Calculated properties

Task: estimate the ωB97M-V/SMD//B3LYP-D4 result for the second intermediate in the aqueous cleavage of the Si-C bond of SiF3-CH2NH2 (a cluster model of a low-k film, as made or after a plasma) by F⁻ (3 further explicit waters, etchant at 1 mol/L, associative path; at this point: adduct).
Answer: WBI of the Si–C bond to the leaving group 0.63, intrinsic atomic orbital (IAO) charge on the Si center 1.87 e, leaving C atom charge (IAO) -0.58 e and Wiberg bond index of the newly formed Si–O bond 0.54

Q: What does ωB97M-V/SMD//B3LYP-D4 give for the first transition state in the aqueous cleavage of the Si-C bond of SiF3-CH2CH2SiH3 (a cluster model of SiC or SiCO) by HF (3 further explicit waters, etchant at 1 mol/L, associative path; at this point: Si-F forms and 2 H transfers)?
A: The WBI of the Si–C bond to the leaving group is 0.80, the intrinsic atomic orbital (IAO) charge on the Si center is 1.98 e, the leaving C atom charge (IAO) is -0.74 e and the WBI of the forming Si–F bond is 0.18.